We ran r2SCAN+rVV10 on the band of the N-H stretch of NH bonded to three Ti (7 modes per cell) at the reacting site before the step N-H* + MoO2Cl2 → N-MoO2Cl* + HCl on TiN(111) with a full layer of NH in place of the next N layer (A$_{cell}$ = 0.9 nm²) (remark: such values missed their lab check in r2SCAN+rVV10; an idealized termination) and found that its ω$_{harm}$ (intensity-weighted mean) is 3487 cm^-1, its ν$_{anh}$ (Morse estimate) is 3319 cm^-1 and its harmonic freq. (deuterated, H → D) is 2550 cm^-1.
When the band of the O-H stretch of hydrogen-bonded OH bonded to Al and In (one mode per cell) at the reacting site before the step O-H* + O-AlCl2* → (O)2AlCl* + HCl (earlier: AlCl3 monomer binds at O-H and loses Cl as HCl) on amorphous InGaZnO4 with 6.9 OH per nm² (1.2 nm² cell) is calculated with r2SCAN+rVV10 (remark: such values missed their lab check in r2SCAN+rVV10; one small patch, and a learned potential made the glass; other bonds also changed, which the equation doesn't show), the ν̃_harm is 3058 cm^-1 and the harmonic freq. (deuterated, H → D) is 2230 cm^-1.
We ran PBEsol at r2SCAN's lattice on Y on La's site next to interstitial O in hexagonal La2O3 in P-3m1 (charge +2, at a 4-fold site of O, C1 symmetry, local vibrational mode: the highest of 2) (remark: its lab check passed, but had no case like this; the structure may be metastable in r2SCAN) and found that its ν$_{harm}$ is 905 cm^-1.
We ran RPBE at r2SCAN's lattice on the As$_{\mathrm{Ga}}$-N$_{\mathrm{As}}$ associate in zinc-blende GaAs (charge 0, C3v symmetry, local vibrational mode: the 2nd highest of 2) (remark: may lie within the host's longitudinal optical band) and found that its harmonic vibrational frequency (64-site supercell, single k-point) is 295 cm^-1.
We ran DFT-r2SCAN on P on In's site next to S on P's site in zinc-blende InP in F-43m (charge +1, C3v symmetry, local vibrational mode: the 5th highest of 6 found about its light atoms, shared by the defect's P and S, in a phonon gap) (remark: its lab check passed, but had no case like this; further local modes may be missing) and found that its ν$_{harm}$ is 221 cm^-1 and its harmonic LVM frequency with the defect's S as S-34 instead of S-32 is 220 cm^-1.
When the band of the Hf-O stretch of O bonded to two Al and Hf (mixed with the Al-O stretch of O bonded to two Al and Hf; one mode per cell) at the reacting site after the step O-H* + HfI4 → O-HfI3* + HI on hydroxyl-terminated α-Al$_2$O$_3$(0001) (15.3 μ-OH/nm²) (A$_{cell}$ = 1.4 nm²) is calculated with rev-vdW-DF2 (remark: such values missed their lab check in r2SCAN+rVV10; the product may have lower forms), the ν̃_harm is 748 cm^-1.
When the band of the Hf-O stretch of OH bonded to two Hf (mixed with the bend of OH bonded to two Hf; the higher in wavenumber of 2 such; one mode per cell) at the reacting site before the step O-H* + O-Hf(OH)3* → (O)2Hf(OH)2* + H2O (earlier: HfCl4 binds at O-H and loses Cl as HCl, then H2O replaces the grafted group's Cl with OH, releasing HCl (three times)) on hydroxylated ($\bar{1}$11) surface of monoclinic HfO$_2$ with 2.3 terminal OH/nm² and 2.3 bridging OH/nm² (A$_{cell}$ = 1.3 nm²) is calculated with DFT-PBEsol (remark: such values missed their lab check in r2SCAN+rVV10; less sure, as it couples to atoms that were held), the ν̃_harm is 500 cm^-1.
We ran r2SCAN+rVV10 on a gain peak (mostly the O-H stretch of weakly hydrogen-bonded OH bonded to Si; the higher in wavenumber of 2 such) in the infrared difference spectrum (after less before, reacting groups only, field normal to the surface, 20 cm-1 line width) of the step O-MoCl4* + BEt3 → O-MoEtCl3* + BEt2Cl (earlier: MoCl5 binds at O-H and loses Cl as HCl) on SiO$_2$(101) (α-cristobalite, 4.9 single silanols/nm²) (A$_{cell}$ = 1.6 nm²) (remark: such values missed their lab check in r2SCAN+rVV10; the product may have lower forms) and found that its ν̃_harm is 3762 cm^-1.
We ran rev-vdW-DF2 on the band of the symmetric N-H stretch of NH2 bonded to Si (one mode per cell) at the reacting site after the step N-H* + HfCl4 → N-HfCl3* + HCl on β-Si$_3$N$_4$(0001) surface terminated with 6.0 NH$_2$ and 6.0 NH per nm² (A$_{cell}$ = 1.5 nm²) (remark: such values missed their lab check in r2SCAN+rVV10; the product may have lower forms) and found that its ν̃_harm is 3437 cm^-1.
When the band of the rock of CH3 bonded to In (4 modes per cell) at the reacting site after the step InMe3 → InMe2* + Me* on (2×2)-O/Ru(0001), 0.25 ML in hcp hollow sites (A$_{cell}$ = 1.0 nm²) is calculated with DFT-PBEsol (remark: such values missed their lab check in r2SCAN+rVV10; another conformer than in r2SCAN+rVV10; the product may have lower forms), the ω$_{harm}$ (intensity-weighted mean) is 736 cm^-1.
We ran DFT-r2SCAN on the Si$_{\mathrm{Zn}}$-Va$_{\mathrm{Zn}}$ associate in B4 ZnO (charge 0, C1 symmetry, local vibrational mode: the 4th highest of 5 found about its light atoms, mostly of atoms other than the defect's Si) (remark: its lab check passed, but had no case like this; further local modes may be missing) and found that its ν$_{harm}$ is 776 cm^-1 and its harmonic wavenumber for ²⁸Si → ³⁰Si isotopic substitution at the Si atom of the defect is 774 cm^-1.
When the band of the symmetric Mo-C stretch of CH3 bonded to three Mo (one mode per cell) at the reacting site before the step Me* + H* → CH4 (earlier: CH4 dissociates at a bond to H) on pristine Mo(110) slab (A$_{cell}$ = 1.1 nm²) is calculated with r2SCAN+rVV10 (remark: such values missed their lab check in r2SCAN+rVV10), the ν̃_harm is 402 cm^-1.
When the Si$_{\mathrm{Ge}}$-F$_{\mathrm{i}}$ associate in Ge-I (at the measured lattice, charge -1, C3v symmetry, local vibrational mode: the 2nd highest of 2, 2-fold degenerate) is calculated with DFT-PBEsol (remark: the cell may be too small; may depend on the cell's size and k-points), the ν$_{harm}$ is 397 cm^-1.
When the Al$_{\mathrm{Ge}}$-Si$_{\mathrm{Ge}}$ associate in hexagonal GeO$_2$ (charge -1, C1 symmetry, local vibrational mode: the 8th highest of 11, in a phonon gap) is calculated with DFT-r2SCAN (remark: its lab check passed, but had no case like this), the ν$_{harm}$ is 411 cm^-1 and the harmonic wavenumber for ²⁸Si → ³⁰Si isotopic substitution at the Si atom of the defect is 408 cm^-1.
We ran HSE06 at r2SCAN's lattice on the P$_{\mathrm{Si}}$-Ti$_{\mathrm{Hf}}$ associate in zircon-type HfSiO$_4$ (charge 0, C2v symmetry, local vibrational mode: the highest of 2) (remark: its lab check passed, but had no case like this; may lie within the host's longitudinal optical band) and found that its ν$_{harm}$ is 1147 cm^-1.
When the Si$_{\mathrm{Y}}$-Si$_{\mathrm{Y}}$ associate in cubic Y$_2$O$_3$ (charge +2, C1 symmetry, local vibrational mode: the 4th highest of 8) is calculated with DFT-r2SCAN (remark: its lab check passed, but had no case like this), the ν$_{harm}$ is 776 cm^-1 and the harmonic LVM frequency (²⁸Si → ³⁰Si at both defect Si atoms) is 765 cm^-1.
We ran HSE06 at r2SCAN's lattice on the C$_{\mathrm{N}}$-Si$_{\mathrm{Al}}$ associate in w-AlN (charge 0, Cs symmetry, local vibrational mode: the only one, shared by the defect's Si and C) and found that its ν$_{harm}$ is 955 cm^-1.
When the band of the bend of CH bonded to two C, Ir and Ru (the 3rd highest in wavenumber of 3 such; 2 modes per cell) at the reacting site after the step Ru(EtCp)2 → C14H17Ru* + H* (Ru(EtCp)2 dissociates at a C-H bond of an ethyl's CH3) on bare Ir(111) (1.0 nm² cell) is calculated with r2SCAN+rVV10 (remark: such values missed their lab check in r2SCAN+rVV10; the product may have lower forms), the ω$_{harm}$ (intensity-weighted mean) is 499 cm^-1 and the harmonic freq. (deuterated, H → D) is 437 cm^-1.
When C on O's site next to Si on Hf's site in HfZrO4 in Pc (polar orthorhombic phase, Hf and Zr in alternate (001) planes, charge +2, at a 4-fold site of O, C1 symmetry, local vibrational mode: the 2nd highest of 3, mainly a stretch of O-Si) is calculated with HSE06 at r2SCAN's lattice (remark: its lab check passed, but had no case like this; may lie within the host's longitudinal optical band), the ν$_{harm}$ is 845 cm^-1.
When the band of the antisymmetric Ga-N stretch of N bonded to three Ga and Hf (mixed with the symmetric Hf-N stretch of N bonded to three Ga and Hf; the highest in wavenumber of 3 such; one mode per cell) at the reacting site after the step HfCl4 → HfCl3* + Cl* on bare GaN(10-10) (1.0 nm² cell) is calculated with rev-vdW-DF2 (remark: the product may have lower forms), the ν̃_harm is 689 cm^-1.
When the S$_{\mathrm{O}}$-Zn$_{\mathrm{Ga}}$ associate in monoclinic Ga$_2$O$_3$ (charge +3, at a 6-fold site of Ga and a 4-fold site of O, C1 but nearly Cs symmetry, local vibrational mode: the highest of 2) is calculated with DFT-r2SCAN (remark: its lab check passed, but had no case like this), the ν$_{harm}$ is 906 cm^-1 and the harmonic LVM frequency with the defect's S as S-34 instead of S-32 is 900 cm^-1.
We ran DFT-PBEsol on the band of the symmetric Si-H stretch of SiH3 bonded to Ge (one mode per cell) at the reacting site after the step Si2H6(g) → SiH3* + SiH3* (at two bonded surface atoms (bare Si and bare Ge)) on otherwise H-terminated Si(110) (A$_{cell}$ = 1.3 nm²) (remark: the product may have lower forms) and found that its ν̃_harm is 2124 cm^-1.